Compound	Space group	observed	Functional	Calculated electronic band gap [eV]
chalcopyrite-type ZnGeP$_2$	-	band gap = 2.2 eV	HSE06+D3	1.87
BaAuO$_2$	C2/m	-	r2SCANh	2.47